* (111) surface of germanium with every outermost atom terminated by a single hydrogen atom, etch step (*Ge)SiCl3 + HCl(g) → *GeH + SiCl4(g) (HCl breaking the last Si-Ge back bond), 1.25 nm² slab model: transition-state theory on rev-vdW-DF2//r2SCAN+rVV10 (remark: r2SCAN+rVV10 missed its lab check on barriers) log₁₀ of the barrier-crossing rate (s⁻¹ per free site) from the gas phase at 25 °C and 1 Torr -23.7, log₁₀ of the barrier-crossing rate (s⁻¹ per free site) from the gas phase at 250 °C and 1 Torr -12.4, log₁₀ of the barrier-crossing rate (s⁻¹ per free site) from the gas phase at 600 °C and 1 Torr -6.2, base-10 logarithm of the first-order rate constant in s⁻¹ for reaction of the adsorbed reactant at 25 °C -18.2, base-10 logarithm of the first-order rate constant in s⁻¹ for reaction of the adsorbed reactant at 250 °C -5.9
* OH-functionalized amorphous Ta₂O₅ (4.7 groups/nm²), reaction O-TiCl3* + H2O → O-TiCl2(OH)* + HCl (co-reactant's ligand exchange; following O-H* + TiCl4 → O-TiCl3* + HCl; the grafted Ti is bonded to two O and one OH of the surface), lateral cell size 1.27 nm²: transition-state theory on RPBE//r2SCAN+rVV10 (remark: r2SCAN+rVV10 missed its lab check on barriers; a higher saddle may lie on the way; one patch of a glass that a learned potential made; the barrier may be largely the molecule's release from another site) log10 of the barrier-crossing rate in s⁻¹ per vacant site from the gas phase at 100 °C and 1 Torr -3.3, log10 of the barrier-crossing rate in s⁻¹ per vacant site from the gas phase at 200 °C and 1 Torr -2.2, log10 of the barrier-crossing rate in s⁻¹ per vacant site from the gas phase at 300 °C and 1 Torr -1.4, log10 of the barrier-crossing rate in s⁻¹ per vacant site from the gas phase at 400 °C and 1 Torr -0.8, log10 of the first-order rate constant in s⁻¹ for barrier crossing from the adsorbed state at 100 °C 3.1, log10 of the first-order rate constant in s⁻¹ for barrier crossing from the adsorbed state at 200 °C 5.1
* hydroxylated α-cristobalite SiO₂(101) with 4.9 single silanols per nm², reaction O-Fe(C5H5)* + N2H4 → O-Fe(NHNH2)* + CpH (co-reactant's ligand exchange; following O-H* + FeCp2 → O-Fe(C5H5)* + CpH; the grafted Fe is bonded to one O and one OH of the surface), lateral cell area of 1.63 nm²: transition-state theory on RPBE//r2SCAN+rVV10 (remark: r2SCAN+rVV10 missed its lab check on barriers; a lower path may exist) log10 r (r in s⁻¹ per free site), from the gas phase at 1 Torr and 200 °C -6.9, log10 r (r in s⁻¹ per free site), from the gas phase at 1 Torr and 300 °C -5.6, log10 r (r in s⁻¹ per free site), from the gas phase at 1 Torr and 400 °C -4.6, log₁₀ of the first-order rate constant for reaction from the adsorbed state, in s⁻¹, at 100 °C -5.0, log₁₀ of the first-order rate constant for reaction from the adsorbed state, in s⁻¹, at 200 °C -1.3, log₁₀ of the first-order rate constant for reaction from the adsorbed state, in s⁻¹, at 300 °C 1.1
* OH-terminated β-Ga₂O₃(010) with 5.8 terminal OH/nm² plus 5.8 bridging OH/nm², reaction O-GaMe2* + H2O2 → O-GaMe(OMe)* + H2O (oxidant's insertion; following O-H* + GaMe3 → O-GaMe2* + CH4; the grafted Ga is bonded to one O and one OH of the surface), lateral cell area of 1.37 nm²: transition-state theory on rev-vdW-DF2//r2SCAN+rVV10 (remark: not checked against measurements) log10 r (r in s⁻¹ per free site), from the gas phase at 1 Torr and 100 °C 1.0, log10 r (r in s⁻¹ per free site), from the gas phase at 1 Torr and 200 °C 0.9, log10 r (r in s⁻¹ per free site), from the gas phase at 1 Torr and 300 °C 0.9, log10 r (r in s⁻¹ per free site), from the gas phase at 1 Torr and 400 °C 0.9, log₁₀ of the first-order rate constant for reaction from the adsorbed state, in s⁻¹, at 100 °C 2.0, log₁₀ of the first-order rate constant for reaction from the adsorbed state, in s⁻¹, at 200 °C 4.3
* fluorinated monoclinic HfO2(-111), with 18.3 F per nm², ligand transfer F* + Al(CH3)3 → CH3* + AlF(CH3)2, which hands CH3 to a top Hf atom (originally bonded to 5 F and 3 O; already with 1 CH3 in place of as many F), 1.31 nm² cell: transition-state theory on HSE06-D3(BJ)//r2SCAN+rVV10 (remark: r2SCAN+rVV10 missed its lab check on barriers; a higher saddle may lie on the way; a surface atom is also pulled from its site; the products lie above the transition state; the starting surface has a lower form; the surface is metastable, as it has a lower form) log10 r (r in s⁻¹ per free site) from the gas phase at 1 Torr, 150 °C -1.0, log10 r (r in s⁻¹ per free site) from the gas phase at 1 Torr, 250 °C -1.0, log10 r (r in s⁻¹ per free site) from the gas phase at 1 Torr, 350 °C -1.0, log10 of the first-order rate constant in s⁻¹ for reaction of the adsorbed reactant at 150 °C 1.3, log10 of the first-order rate constant in s⁻¹ for reaction of the adsorbed reactant at 250 °C 3.2, log10 of the first-order rate constant in s⁻¹ for reaction of the adsorbed reactant at 350 °C 4.5
* adsorbate-free m-ZrO₂(1̄11), ligand transfer O* + CF4 → O-CF3* + F*, which hands F to a top Zr atom (originally bonded to 6 O), A = 1.33 nm² per surface cell: transition-state theory on rev-vdW-DF2//r2SCAN+rVV10 (remark: not checked against measurements) log10 r (r in s⁻¹ per free site) from the gas phase at 1 Torr, 150 °C -18.0, log10 r (r in s⁻¹ per free site) from the gas phase at 1 Torr, 250 °C -14.1, log10 r (r in s⁻¹ per free site) from the gas phase at 1 Torr, 350 °C -11.5, log10 of the first-order rate constant in s⁻¹ for reaction of the adsorbed reactant at 150 °C -9.9, log10 of the first-order rate constant in s⁻¹ for reaction of the adsorbed reactant at 250 °C -5.6, log10 of the first-order rate constant in s⁻¹ for reaction of the adsorbed reactant at 350 °C -2.8
* H-terminated Si₀.₅Ge₀.₅(100)-(2×1) with one H per dimer atom, reaction Si-H* + InMe3 → Si-InMe2* + CH4 (ligand exchange on a hydrogen-ended surface), lateral cell area of 1.22 nm²: transition-state theory on HSE06-D3(BJ)//r2SCAN+rVV10 (remark: not checked against measurements; one random arrangement of the alloy) log10 r (r in s⁻¹ per free site), from the gas phase at 1 Torr and 100 °C -6.5, log10 r (r in s⁻¹ per free site), from the gas phase at 1 Torr and 200 °C -5.1, log10 r (r in s⁻¹ per free site), from the gas phase at 1 Torr and 300 °C -4.2, log10 r (r in s⁻¹ per free site), from the gas phase at 1 Torr and 400 °C -3.6, log₁₀ of the first-order rate constant for reaction from the adsorbed state, in s⁻¹, at 100 °C -1.8, log₁₀ of the first-order rate constant for reaction from the adsorbed state, in s⁻¹, at 200 °C 1.2
* clean wurtzite ZnO(101̄0) surface, ligand transfer O* + SOF2 → O-SOF* + F*, which hands F to a top Zn atom (originally bonded to 3 O), A = 1.34 nm² per surface cell: transition-state theory on r2SCAN+rVV10 (remark: not checked against measurements) log10 r (r in s⁻¹ per free site) from the gas phase at 1 Torr, 350 °C 4.1, log10 of the first-order rate constant in s⁻¹ for reaction of the adsorbed reactant at 150 °C 7.0, log10 of the first-order rate constant in s⁻¹ for reaction of the adsorbed reactant at 250 °C 7.9, log10 of the first-order rate constant in s⁻¹ for reaction of the adsorbed reactant at 350 °C 8.6
* otherwise H-passivated Si(001)-(2 × 1) surface, reaction GeH3SiH3(g) → GeH2SiH3* + H* (dissociative adsorption) at the two atoms of one dimer (bare Si and bare Si), lateral cell size 2.36 nm²: transition-state theory on rev-vdW-DF2//r2SCAN+rVV10 (remark: r2SCAN+rVV10 missed its lab check on barriers) log10 of the barrier-crossing rate in s⁻¹ per vacant site from the gas phase at 400 °C and 1 Torr 3.0, log10 of the barrier-crossing rate in s⁻¹ per vacant site from the gas phase at 600 °C and 1 Torr 2.7, log10 of the barrier-crossing rate in s⁻¹ per vacant site from the gas phase at 800 °C and 1 Torr 2.5, log10 of the barrier-crossing rate in s⁻¹ per vacant site from the gas phase at 1000 °C and 1 Torr 2.5, log10 of the first-order rate constant in s⁻¹ for barrier crossing from the adsorbed state at 400 °C 10.7, log10 of the first-order rate constant in s⁻¹ for barrier crossing from the adsorbed state at 600 °C 11.1
* (110) MgF₂ surface, ligand transfer F* + SiCl3(CH3) → Cl* + SiFCl2(CH3), which hands Cl to a top Mg atom (originally bonded to 5 F), A = 1.58 nm² per surface cell: transition-state theory on ωB97M-V//r2SCAN+rVV10 (remark: r2SCAN+rVV10 missed its lab check on barriers) log10 r (r in s⁻¹ per free site) from the gas phase at 1 Torr, 150 °C 0.8, log10 r (r in s⁻¹ per free site) from the gas phase at 1 Torr, 250 °C 0.7, log10 r (r in s⁻¹ per free site) from the gas phase at 1 Torr, 350 °C 0.7, log10 of the first-order rate constant in s⁻¹ for reaction of the adsorbed reactant at 150 °C 2.1, log10 of the first-order rate constant in s⁻¹ for reaction of the adsorbed reactant at 250 °C 4.0, log10 of the first-order rate constant in s⁻¹ for reaction of the adsorbed reactant at 350 °C 5.3
* (0001) LaF₃ surface, ligand transfer F* + SiHCl(CH3)2 → H* + SiFCl(CH3)2, which hands H to a top La atom (originally bonded to 9 F), A = 1.33 nm² per surface cell: transition-state theory on r2SCAN+rVV10 (remark: this method missed its lab check on barriers; a higher saddle may lie on the way; a lower path may exist; the barrier may be largely the molecule's release from another site; the products lie above the transition state; the saddle covers only a later part of the step) log10 r (r in s⁻¹ per free site) from the gas phase at 1 Torr, 150 °C -6.4, log10 r (r in s⁻¹ per free site) from the gas phase at 1 Torr, 250 °C -5.2, log10 r (r in s⁻¹ per free site) from the gas phase at 1 Torr, 350 °C -4.4, log10 of the first-order rate constant in s⁻¹ for reaction of the adsorbed reactant at 150 °C -0.8, log10 of the first-order rate constant in s⁻¹ for reaction of the adsorbed reactant at 250 °C 1.6, log10 of the first-order rate constant in s⁻¹ for reaction of the adsorbed reactant at 350 °C 3.2
* dimer-reconstructed diamond(100)-(2×1) capped with one F per dimer atom, etch step (*C)2(*CF)CF + HF(g) → (*C)(*CF)CF2 + *CH (HF breaking the C-C back bond), 1.01 nm² slab model: transition-state theory on HSE06-D3(BJ)//r2SCAN+rVV10 (remark: r2SCAN+rVV10 missed its lab check on barriers) log₁₀ of the barrier-crossing rate (s⁻¹ per free site) from the gas phase at 25 °C and 1 Torr -118.9, log₁₀ of the barrier-crossing rate (s⁻¹ per free site) from the gas phase at 250 °C and 1 Torr -66.8, log₁₀ of the barrier-crossing rate (s⁻¹ per free site) from the gas phase at 600 °C and 1 Torr -39.1
* (100) HfF₄ surface, ligand transfer F* + WCl6 → Cl* + WFCl5, which hands Cl to a top Hf atom (originally bonded to 6 F), A = 1.52 nm² per surface cell: transition-state theory on rev-vdW-DF2//r2SCAN+rVV10 (remark: r2SCAN+rVV10 missed its lab check on barriers) log10 r (r in s⁻¹ per free site) from the gas phase at 1 Torr, 150 °C -3.0, log10 r (r in s⁻¹ per free site) from the gas phase at 1 Torr, 250 °C -2.4, log10 r (r in s⁻¹ per free site) from the gas phase at 1 Torr, 350 °C -2.0, log10 of the first-order rate constant in s⁻¹ for reaction of the adsorbed reactant at 150 °C 2.6, log10 of the first-order rate constant in s⁻¹ for reaction of the adsorbed reactant at 250 °C 4.5, log10 of the first-order rate constant in s⁻¹ for reaction of the adsorbed reactant at 350 °C 5.7
* β-phase Si₃N₄(0001) with 6.0 Si-H and 6.0 NH per square nanometre, etch step (*N)2(*NH)SiH + H2O(g) → (*N)2(*NH)Si(OH) + H2(g) (H2O replacing H), 1.50 nm² slab model: transition-state theory on HSE06-D3(BJ)//r2SCAN+rVV10 with a CCSD(T) cluster correction (remark: r2SCAN+rVV10 missed its lab check on barriers) log₁₀ of the barrier-crossing rate (s⁻¹ per free site) from the gas phase at 25 °C and 1 Torr -23.8, log₁₀ of the barrier-crossing rate (s⁻¹ per free site) from the gas phase at 250 °C and 1 Torr -13.0, log₁₀ of the barrier-crossing rate (s⁻¹ per free site) from the gas phase at 600 °C and 1 Torr -7.2, base-10 logarithm of the first-order rate constant in s⁻¹ for reaction of the adsorbed reactant at 25 °C -18.7, base-10 logarithm of the first-order rate constant in s⁻¹ for reaction of the adsorbed reactant at 250 °C -5.9, base-10 logarithm of the first-order rate constant in s⁻¹ for reaction of the adsorbed reactant at 600 °C 0.9
* NH₂/OH/NH-terminated a-Si₂N₂O (1.7, 3.4 and 3.4 groups/nm², respectively), etch step (*NH)2(*O)Si(OH) + HF(g) → (*NH)2SiF(OH) + *OH (HF breaking the Si-O back bond), Si center, neighbors before reaction O (1.62 Å), O (1.66 Å), N (1.70 Å) and N (1.73 Å), scission of the 1.66 Å bond, 1.18 nm² cell: transition-state theory on r2SCAN+rVV10 (remark: this method missed its lab check on barriers; a higher saddle may lie on the way; its edge-sharing tetrahedra may be unusually reactive; one patch of a glass that a learned potential made; one site of one small amorphous model; the surface is metastable, as it has a lower form) log₁₀ of the barrier-crossing rate (s⁻¹ per free site) from the gas phase at 250 °C and 1 Torr -6.2, log₁₀ of the barrier-crossing rate (s⁻¹ per free site) from the gas phase at 600 °C and 1 Torr -2.6, base-10 logarithm of the first-order rate constant in s⁻¹ for reaction of the adsorbed reactant at 25 °C -18.0, base-10 logarithm of the first-order rate constant in s⁻¹ for reaction of the adsorbed reactant at 250 °C -4.7, base-10 logarithm of the first-order rate constant in s⁻¹ for reaction of the adsorbed reactant at 600 °C 2.4
* bare α-Al2O3(0001), reaction SiCl4 → SiCl3* + Cl* (dissociative adsorption), 1.37 nm² cell: transition-state theory on HSE06-D3(BJ)//r2SCAN+rVV10 (remark: r2SCAN+rVV10 missed its lab check on barriers) log10 of the barrier-crossing rate in s⁻¹ per vacant site from the gas phase at 100 °C and 1 Torr 1.9, log10 of the barrier-crossing rate in s⁻¹ per vacant site from the gas phase at 200 °C and 1 Torr 1.8, log10 of the barrier-crossing rate in s⁻¹ per vacant site from the gas phase at 300 °C and 1 Torr 1.7, log10 of the barrier-crossing rate in s⁻¹ per vacant site from the gas phase at 400 °C and 1 Torr 1.6, log10 of the first-order rate constant in s⁻¹ for barrier crossing from the adsorbed state at 100 °C 2.0, log10 of the first-order rate constant in s⁻¹ for barrier crossing from the adsorbed state at 200 °C 4.1
* bare A face of InP(111) reconstructed with 2×2 periodicity, reaction Sb(CH3)3(g) → Sb(CH3)2* + CH3* (dissociative adsorption; Sb(CH3)2 goes to the P atom and CH3 to the In atom) at two bonded surface atoms (bare In and bare P), lateral cell area of 1.80 nm²: transition-state theory on rev-vdW-DF2//r2SCAN+rVV10 (remark: r2SCAN+rVV10 missed its lab check on barriers; a higher saddle may lie on the way; a spin crossing wasn't calculated; its electronic state is in doubt; the path was followed in a higher electronic state) log10 r (r in s⁻¹ per free site), from the gas phase at 1 Torr and 400 °C -7.5, log10 r (r in s⁻¹ per free site), from the gas phase at 1 Torr and 550 °C -6.0, log10 r (r in s⁻¹ per free site), from the gas phase at 1 Torr and 700 °C -4.9, log₁₀ of the first-order rate constant for reaction from the adsorbed state, in s⁻¹, at 400 °C 0.1, log₁₀ of the first-order rate constant for reaction from the adsorbed state, in s⁻¹, at 550 °C 2.2, log₁₀ of the first-order rate constant for reaction from the adsorbed state, in s⁻¹, at 700 °C 3.7
* otherwise adsorbate-free AlN(101̄0), reaction NH3(g) + C2H5* → NH2* + C2H6(g) (exchange with a surface group; the molecule's H atom bonds to the surface group's C atom, and the rest of the molecule stays on the surface) at a surface Al atom, an adjacent N capped with H, A_cell = 1.23 nm²: transition-state theory on HSE06-D3(BJ)//r2SCAN+rVV10 (remark: not checked against measurements) log10 of the barrier-crossing rate in s⁻¹ per vacant site from the gas phase at 1100 °C and 1 Torr 4.0, log10 of the barrier-crossing rate in s⁻¹ per vacant site from the gas phase at 1350 °C and 1 Torr 3.8, log10 of the barrier-crossing rate in s⁻¹ per vacant site from the gas phase at 1600 °C and 1 Torr 3.8, log10 of the first-order rate constant in s⁻¹ for barrier crossing from the adsorbed state at 1100 °C 7.4, log10 of the first-order rate constant in s⁻¹ for barrier crossing from the adsorbed state at 1350 °C 8.3, log10 of the first-order rate constant in s⁻¹ for barrier crossing from the adsorbed state at 1600 °C 9.0
* H-terminated GaN(0001) apart from the reaction site, reaction NH3(g) + CH3* → NH2* + CH4(g) (exchange with a surface group; the molecule's H atom bonds to the surface group's C atom, and the rest of the molecule stays on the surface) at a surface Al atom next to Ga, H adatoms at 0.75 per surface atom, one of them on an adjacent Ga, 1.05 nm² cell: transition-state theory on ωB97M-V//r2SCAN+rVV10 (remark: not checked against measurements) log10 r (r in s⁻¹ per free site), from the gas phase at 1 Torr and 900 °C 4.6, log10 r (r in s⁻¹ per free site), from the gas phase at 1 Torr and 1100 °C 4.3, log₁₀ of the first-order rate constant for reaction from the adsorbed state, in s⁻¹, at 700 °C 6.3, log₁₀ of the first-order rate constant for reaction from the adsorbed state, in s⁻¹, at 900 °C 7.5, log₁₀ of the first-order rate constant for reaction from the adsorbed state, in s⁻¹, at 1100 °C 8.3
* clean (111) surface of silver, etch step CCl4(g) → CCl3 (on 1 Ag) + Cl (on 3 Ag) (CCl4 breaking its C-Cl bond), A = 1.15 nm² per surface cell: transition-state theory on RPBE//r2SCAN+rVV10 (remark: not checked against measurements) log10 r (r in s⁻¹ per free site) from the gas phase at 1 Torr, 25 °C -10.6, log10 r (r in s⁻¹ per free site) from the gas phase at 1 Torr, 250 °C -4.9, log10 r (r in s⁻¹ per free site) from the gas phase at 1 Torr, 600 °C -1.7
* TiC(100) at zero adsorbate coverage, etch step CCl4(g) → CCl3 (on 2 Ti) + Cl (on 1 Ti), where the CCl3 is held only through its Cl, with no bond from its C to the surface (CCl4 breaking its C-Cl bond), A = 1.21 nm² per surface cell: transition-state theory on r2SCAN+rVV10 (remark: not checked against measurements) log10 r (r in s⁻¹ per free site) from the gas phase at 1 Torr, 600 °C 4.1, log10 of the first-order rate constant in s⁻¹ for reaction of the adsorbed reactant at 25 °C 7.0, log10 of the first-order rate constant in s⁻¹ for reaction of the adsorbed reactant at 250 °C 9.7, log10 of the first-order rate constant in s⁻¹ for reaction of the adsorbed reactant at 600 °C 11.2
* bare InAs(110), reaction Zn(CH3)2(g) → ZnCH3* + CH3* (dissociative adsorption; ZnCH3 goes to the As atom and CH3 to the In atom) at two bonded surface atoms (bare In and bare As), lateral cell area of 1.57 nm²: transition-state theory on rev-vdW-DF2//r2SCAN+rVV10 (remark: r2SCAN+rVV10 missed its lab check on barriers) log10 r (r in s⁻¹ per free site), from the gas phase at 1 Torr and 400 °C 2.5, log10 r (r in s⁻¹ per free site), from the gas phase at 1 Torr and 550 °C 2.4, log10 r (r in s⁻¹ per free site), from the gas phase at 1 Torr and 700 °C 2.4, log₁₀ of the first-order rate constant for reaction from the adsorbed state, in s⁻¹, at 400 °C 9.9, log₁₀ of the first-order rate constant for reaction from the adsorbed state, in s⁻¹, at 550 °C 10.4, log₁₀ of the first-order rate constant for reaction from the adsorbed state, in s⁻¹, at 700 °C 10.8
* bare Pt(111), reaction NH3 → NH2* + H* (dissociative adsorption), 1.07 nm² cell: transition-state theory on rev-vdW-DF2//r2SCAN+rVV10 (remark: r2SCAN+rVV10 missed its lab check on barriers; its electronic state is in doubt) log10 r (r in s⁻¹ per free site), from the gas phase at 1 Torr and 300 °C 1.4, log10 r (r in s⁻¹ per free site), from the gas phase at 1 Torr and 400 °C 1.6, log₁₀ of the first-order rate constant for reaction from the adsorbed state, in s⁻¹, at 100 °C -3.1, log₁₀ of the first-order rate constant for reaction from the adsorbed state, in s⁻¹, at 200 °C 0.2, log₁₀ of the first-order rate constant for reaction from the adsorbed state, in s⁻¹, at 300 °C 2.4, log₁₀ of the first-order rate constant for reaction from the adsorbed state, in s⁻¹, at 400 °C 4.0
* otherwise clean InSb(110), reaction H2(g) + Cl* → H* + HCl(g) (exchange with a surface group; the molecule's H atom bonds to the surface group's Cl atom, and the rest of the molecule stays on the surface) at a surface In atom, a neighbouring Sb bears H, 1.80 nm² cell: transition-state theory on r2SCAN+rVV10 (remark: not checked against measurements; the products lie above the transition state) log10 r (r in s⁻¹ per free site), from the gas phase at 1 Torr and 300 °C -4.4, log10 r (r in s⁻¹ per free site), from the gas phase at 1 Torr and 400 °C -3.2, log10 r (r in s⁻¹ per free site), from the gas phase at 1 Torr and 500 °C -2.3